Calculated properties

We ran r2SCAN molecular dynamics on the recoil ejection of HfF from the surface of fluorinated m-HfO2(001) with 7.6 bridging F nm⁻², plus 5.7 nm⁻² O → 2 F replacements (kick along the outward normal to the group HfF as a whole, which has 2 Hf-O and 5 Hf-F bonds to the surface and whose Hf lies 1.61 Å below the highest atom, 1.06 nm² cell at 0 K, one trajectory after a recoil of 7.658 eV, the departing fragment being the kicked atoms with any ligands that hung on them, less any that have broken away) (remark: may be off, as the trajectory didn't conserve energy well) and found that its height gained by the departing fragment at t = 242.04 fs is 3.52 Å and its height gained by the departing fragment at t = 308.03 fs is 4.01 Å.
We ran r2SCAN molecular dynamics on the recoil ejection of AlF from the surface of fluorinated α-Al2O3(0001), with 15.3 bridging F per nm², then modified (O replaced by 2 F: 2.9 per nm²) (kick along the outward normal to the group AlF as a whole, which has 5 Al-F bonds to the surface and whose Al lies 1.35 Å below the highest atom, 1.37 nm² cell at 0 K, one trajectory after a recoil of 6.767 eV, the departing fragment being the kicked atoms with any ligands that hung on them, less any that have broken away) (remark: may be off, as the trajectory didn't conserve energy well) and found that its height gained by the departing fragment at t = 164.28 fs is 3.53 Å and its height gained by the departing fragment at t = 221.28 fs is 4.00 Å.
When the recoil ejection of SiBr from the surface of hydrogen-terminated silicon (100)-(2×1) with singly capped dimer atoms and 0.8 × 10¹⁴ cm⁻² of bromine in place of hydrogen (kick along the outward normal to the group SiBr as a whole, which has 3 Si-Si bonds to the surface and whose Si lies 2.08 Å below the highest atom, 1.18 nm² cell at 0 K, one trajectory after a recoil of 19.06 eV, the departing fragment being the kicked atoms with any ligands that hung on them, less any that have broken away) is calculated with r2SCAN molecular dynamics, the height gained by the departing fragment at t = 9.02 fs is 0.52 Å, the height gained by the departing fragment at t = 18.4 fs is 1.04 Å, the height gained by the departing fragment at t = 28.01 fs is 1.53 Å, the height gained by the departing fragment at t = 37.96 fs is 2.01 Å, the height gained by the departing fragment at t = 50 fs is 2.57 Å and the height gained by the departing fragment at t = 60.77 fs is 3.04 Å.